Calculated properties

rev-vdW-DF2 gives adsorbed CH3CH(CH3)NC(CH3)N on Al/Ni-terminated NiAl(110) a shortest N-Al distance (adsorbate N, surface Al) of 1.87 angstrom, a shortest N-Ni distance (adsorbate N, surface Ni) of 1.99 angstrom, a longest C-C bond length in the adsorbate of 1.53 angstrom and a longest C-N bond length in the adsorbate of 1.47 angstrom.

rev-vdW-DF2 gives CH3N(CH3)CH2CHN(CH3)CH3 adsorbed on Al/Co-terminated CoAl(110) a shortest N-Al distance (adsorbate N, surface Al) of 2.09 angstrom, a shortest C-Co distance (adsorbate C, surface Co) of 2.06 angstrom, a shortest C-Al distance (adsorbate C, surface Al) of 2.46 angstrom, a shortest H-Co distance (adsorbate H, surface Co) of 1.70 angstrom, a longest C-N bond length in the adsorbate of 1.53 angstrom and a C-H bond length of the adsorbed species of 1.19 angstrom.

r²SCAN+rVV10 predicts that SiH3(NMe2) adsorbed on bare AlN(10-10) (coverage 1.08 × 10¹⁴ cm⁻², molecular state) (remark: at best metastable, as a reacted form is lower in r2SCAN+rVV10) has a shortest adsorbate–surface N–Al distance of 2.13 angstrom, a shortest adsorbate–surface Si–N distance of 1.85 angstrom, a shortest adsorbate–surface H–Al distance of 1.66 angstrom, a largest change in silicon-nitrogen bond length on adsorption of 0.275 angstrom, a largest change in silicon-hydrogen bond length on adsorption of 0.204 angstrom and a largest change in carbon-nitrogen bond length on adsorption of 0.045 angstrom.

r²SCAN+rVV10 predicts that tBuNH2 adsorbed on bare α-Al2O3(0001) (coverage 0.73 × 10¹⁴ cm⁻², molecular state) has a shortest adsorbate–surface N–Al distance of 1.97 angstrom and a largest change in carbon-nitrogen bond length on adsorption of 0.034 angstrom.